Within r2SCAN, oxygen-site nitrogen neighboring zirconium-site hafnium in m-ZrO2 (charge -1, on the O site with 4 Zr at 2.15 to 2.27 Å, atom: O with 2 Zr at 2.05 to 2.14 Å and 1 Hf at 2.11 Å, 2.1 Å from the defect) is found to have a ground-state q_Bader(O) of -1.31 e and an O Bader charge variation ΔQ with respect to the perfect lattice of -0.01 e.
Within r2SCAN, C on O's site next to La on Hf's site in monoclinic HfO2 (P21/c) (charge -1, on the O site with 4 Hf at 2.14 to 2.25 Å) is found to have a Bader atomic charge at a single O site (distance to defect centre: 3.1 Å) of -1.29 e, a Bader atomic charge at a single O site (distance to defect centre: 3.2 Å) of -1.28 e, a mean Bader charge on 2 O atoms at 3.3 Å from the defect centre of -1.33 e, a Bader atomic charge at a single O site (distance to defect centre: 3.5 Å) of -1.34 e and a Bader atomic charge at a single O site (distance to defect centre: 3.6 Å) of -1.28 e.